Compound; System; Method; Remark; Equivalent single-line IR intensity of the bleach (peak-height basis, per cell) [km/mol]
Q³ α-cristobalite SiO2(101) surface (4.9 SiOH nm⁻²); "loss peak (mostly the O-H stretch of weakly hydrogen-bonded OH bonded to Si; the higher in wavenumber of 2 such) in the infrared difference spectrum (after less before, reacting groups only, field normal to the surface, 20 cm-1 line width) of the step O-H* + SiH3(NiPr2) → O-SiH3* + HNiPr2, 1.6 nm² cell"; r2SCAN+rVV10; "not checked against measurements; the product may have lower forms"; 6.8
zinc-blende ZnS(110) with 1 ML of H2S (one per surface Zn), one-third dissociated into SH and H; "loss peak (mostly the scissor of SH2 bonded to Zn; the higher in wavenumber of 2 such) in the infrared difference spectrum (after less before, reacting groups only, field normal to the surface, 20 cm-1 line width) of the step S-H* + MoO2Cl2 → S-MoO2Cl* + HCl, 1.2 nm² cell"; r2SCAN+rVV10; "not checked against measurements; the product may have lower forms"; 1.2
(-111) facet of monoclinic HfO2 hydroxylated to 2.3 terminal and 2.3 bridging OH sites per nm²; loss peak (mostly the O-H stretch of hydrogen-bonded OH bonded to two Hf) in the infrared difference spectrum (after less before, reacting groups only, field normal to the surface, 20 cm-1 line width) of the step O-H* + SiH3(NSi2H6) → O-SiH3* + disilazane, 1.3 nm² cell; r2SCAN+rVV10; "not checked against measurements; the product may have lower forms"; 75